DFT results

r2SCAN+rVV10 predicts that the band of the O-H stretch of weakly hydrogen-bonded OH bonded to Si (the lower in wavenumber of 2 such; one mode per cell) at the reacting site before the step O-H* + Hf(MeCp)2Me(OMe) → O-Hf(MeCp)2(OMe)* + CH4 on alpha-cristobalite SiO₂ (101) surface carrying 4.9 × 10¹⁴ single silanols/cm² (1.6 nm² cell) (remark: not checked against measurements) has an IR intensity per cell from the dynamic dipole normal to the surface of 18 km/mol.